At the r²SCAN + T-matrix and Boltzmann transport level, a carbon-on-indium substitution (C_In) in w-indium nitride (defect charge +1, C in a relaxed off-site position, scattering by free carriers excluded, 1e20 defects per cm³, mean over crystal directions) (remark: this method missed its lab check on dopants that give free carriers; the defect's scattering is probably a little low) shows a lattice thermal conductivity at 300 K (free paths limited by boundaries to 20 nm) of 7.45 W/(m K), a lattice thermal conductivity at 300 K (free paths limited by boundaries to 100 nm) of 12.1 W/(m K) and a lattice thermal conductivity at 300 K (free paths limited by boundaries to 1000 nm) of 16.8 W/(m K).
According to LC-ωPBE-D3(BJ)/SMD//B3LYP-D4, the aqueous cleavage of the Si-C bond of SiF3-CH3 (a cluster model of a low-k organosilicate) by F⁻ (6 further explicit waters, etchant at 1 mol/L, associative path) (remark: this method missed its lab check; in ωB97M-V/SMD it lies below a neighboring minimum, so is no barrier from that side; the vibrations don't confirm a saddle) has a Gibbs energy of the second transition state relative to the separated reactants (Si-O forms, 25 °C) of 12.9 kJ/mol.